Computed values

Crystal & Case & Theory & Remark & Result \\
\hline
free-standing ZrO$_2$ slab (parent phase: monoclinic P21/c, orientation: (010), cation layers: 5) & bare & r2SCAN+rVV10 & not checked against measurements & mean cation Bader charge in cation layer 1 (counted from the surface, mean of both faces) 2.62 e; mean cation Bader charge in cation layer 2 (counted from the surface, mean of both faces) 2.66 e; mean cation Bader charge in cation layer 3 (counted from the surface, mean of both faces) 2.67 e \\
isolated slab with 8 metal-atom layers built from bulk P42/nmc Hf$_{0.5}$Zr$_{0.5}$O$_2$ in the (100) orientation & indexed on a 3.6 × 3.6 × 5.2 Å cell, Hf and Zr in alternate planes, with 1 × (3 O replaced by 2 N) on each face per 37 Å² cell & r2SCAN+rVV10 & not checked against measurements; it may have no barrier to the lower form; only metastable & mean cation Bader charge in cation layer 1 (counted from the face with the higher vacuum level) 2.49 e; mean cation Bader charge in cation layer 2 (counted from the face with the higher vacuum level) 2.54 e; mean cation Bader charge in cation layer 3 (counted from the face with the higher vacuum level) 2.66 e; mean cation Bader charge in cation layer 4 (counted from the face with the higher vacuum level) 2.68 e; mean cation Bader charge in cation layer 5 (counted from the face with the higher vacuum level) 2.68 e; mean cation Bader charge in cation layer 6 (counted from the face with the higher vacuum level) 2.65 e \\
isolated (11$\bar{2}$0)-oriented La$_2$O$_3$ film with 12 cation layers, taken from the hexagonal P-3m1 structure & indexed on a 3.9 × 3.9 × 6.1 Å cell, bare & r2SCAN+rVV10 & not checked against measurements & mean cation Bader charge in cation layer 1 (counted from the surface, mean of both faces) 2.03 e; mean cation Bader charge in cation layer 2 (counted from the surface, mean of both faces) 2.08 e; mean cation Bader charge in cation layer 3 (counted from the surface, mean of both faces) 2.08 e; mean cation Bader charge in cation layer 4 (counted from the surface, mean of both faces) 2.08 e; mean cation Bader charge in cation layer 5 (counted from the surface, mean of both faces) 2.08 e; mean cation Bader charge in cation layer 6 (counted from the surface, mean of both faces) 2.08 e \\
brookite TiO$_2$(210) (Pbca, free-standing slab, 4 cation layers) & indexed on a 9.2 × 5.4 × 5.1 Å cell, with 7 H2O taken up on each face per 73 Å² cell & r2SCAN+rVV10 & not checked against measurements & mean cation Bader charge in cation layer 1 (counted from the surface, mean of both faces) 2.35 e; mean cation Bader charge in cation layer 2 (counted from the surface, mean of both faces) 2.35 e \\